(110) Al3 Mn1 surface (Pm-3m, no. 221)
functional: DFT-r2SCAN
surface formation energy: 1.19 J m⁻²

(110) F6 Fr2 Rb1 Sc1 surface (Fm-3m, no. 225)
functional: DFT-r2SCAN
surface formation energy: 0.31 J m⁻²